Computed values

| compound | space group | system | theory | remark | result |
|---|---|---|---|---|---|
| clean (-111)-oriented monoclinic ZrO₂ surface | - | N atom (bonded to 2 C, and to Zr of the surface) of intact adsorbed pyridine, adsorbate coverage of 0.75 per nm² | HSE06 ΔSCF on r2SCAN+rVV10 geometries | not checked against measurements | core-level N 1s binding-energy shift (relative to N bonded to 2 C in gaseous pyridine) 0.63 eV |
| CHNH(ads) → HCN(ads) + H(ads) on Ni-terminated δ-Ni₂Si(100) (axes b < a < c) | - | - | rev-vdW-DF2 | - | r(N···H) of the scissile bond in the transition structure 1.39 angstrom; magnitude of the imaginary frequency at the transition state in the rigid-slab approximation 1149 cm⁻¹; net QTAIM charge on the adsorbate in the transition state -0.39 e; zero-point vibrational energy correction to the forward reaction barrier -0.22 eV |
| cubic BAs | F-43m | B-site Si (SiB), defect charge +1, concentration 1e20 cm⁻³, carrier-phonon scattering not included | HSE06 (partly with r2SCAN force constants) + T-matrix and Boltzmann transport | the same calculation in r2SCAN missed its lab check on dopants that give free carriers | lattice thermal conductivity κL at room temperature for a boundary mean free path of 20 nm 21.6 W/m-K; lattice thermal conductivity κL at room temperature for a boundary mean free path of 100 nm 70.4 W/m-K; lattice thermal conductivity κL at room temperature for a boundary mean free path of 1000 nm 188 W/m-K |
| amorphous MoO₃, OH coverage 4.1 nm⁻² (native MoOx model) | - | reaction MoCp2H2 → MoH(C5H5)2* + H* (MoCp2H2 = bis(cyclopentadienyl)dihydridomolybdenum), simulation cell cross-section 1.46 nm² | r2SCAN+rVV10 | one patch of a glass that a learned potential made | dTS(Mo–O) of the bond formed in the reaction 2.01 angstrom; dTS(H–Mo) of the bond formed in the reaction 1.72 angstrom; Mo–H separation at the saddle point for the bond that breaks 2.49 angstrom; lower bound on the imaginary frequency along the reaction coordinate at the transition state 182 cm⁻¹ |
| wurtzite AlN with Sc on 33.3% of the cation sites | - | (0001) film at -2% biaxial strain, one quasi-random Al32Sc16N48 cell, lowest unconstrained path found for polarization reversal in 48 formula units | r2SCAN+rVV10 | - | volume per cation at the transition state 23.10 Å3; c/a ratio at the saddle point 1.634; calculated VBM–CBM gap (at the transition state) 3.7 eV |
| a-InGaZnO₄ | - | In atom (bonded to 5 O at 2.06 to 2.26 Å), sample 8, generated by quenching, no defect introduced | HSE06 on r2SCAN geometries | such values missed their lab check, which had only other elements; a learned potential made the glass | ¹¹⁵In C_Q -238 MHz |
| Ni interstitial in a-SiO₂ | - | defect charge 0, ensemble average over cells | DD-PBE0 on r2SCAN geometries | not checked against measurements; a learned potential made the glass; an electronic state is unsure | activation barrier for moving 10 Å from the ground-state site 1.29 eV |
| SiH2(NEt2)2 adsorbed on TiN(111), with a full layer of O in the places of the next N, and H on one O in three | - | associative (non-dissociative) adsorption at 0.62 nm⁻² | rev-vdW-DF2 | not checked against measurements; an idealized termination; at best metastable, as a reacted form is lower in r2SCAN+rVV10 | adsorption energy, defined as E(adsorbate/surface) − E(surface) − E(free adsorbate) -0.99 eV |